DFT results

DFT-r2SCAN gives AgAu2Sn8 (C2/m) a formation energy per atom of 0.08 eV atom⁻¹. r2SCAN+rVV10 gives C15HClF10N2O2 (Cmc21) a formation energy per atom of -0.70 eV atom⁻¹.